formula & symmetry & system & method & remark & result \\
\hline
CsPbBiCl6 & P312, trigonal & (11-20) face, film thickness 3.7 Å & DFT (r2SCAN) & - & γ_surf 0.19 J/m2 \\
2H-SiC & - & vanadium incorporated on the Si sublattice, 1/18 substitution & WC & doubtful: it includes the strain energy of another functional's geometry & substitution energy 2.38 eV \\
Hf3FeN & Cmcm, orthorhombic & Ga incorporated on the Fe sublattice (Ga_Fe), 1/6 substitution & DFT (r2SCAN) & doubtful & substitution energy -1.05 eV \\
InGaZnO4 & R3m, rhombohedral & Re incorporated on the Ga sublattice (Re_Ga), 1/4 substitution & DFT (r2SCAN) & doubtful: differences from other cells or methods may come from unequal k-meshes, smearings or other settings & maximum spin magnetic moment on a single atom 2.013 μB \\
HgTl2PbBr4 & C2/m, monoclinic & - & DFT (r2SCAN) & - & average distance d_avg from Tl to the 8 nearest atoms 3.408 Å \\
NbPO5 & P4/nmm & Sn substituting for Nb, 1 in 4 & DFT (PBEsol) & - & substitution energy 6.33 eV \\
MnFeSi & P-62m & (10-10) surface, 21.8 Å film & HSEsol & doubtful & workfunction 4.39 eV \\
orthorhombic LaTaO4 & - & Te incorporated on the Ta sublattice (Te_Ta), 12.5% Te-doped & hybrid DFT (HSE06) & - & computed largest spacing between adjacent energy levels near the Fermi level 2.312 eV; computed occupied-unoccupied gap 1.330 eV; net spin magnetic moment per cell 1 μB; maximum spin magnetic moment on a single atom 0.151 μB \\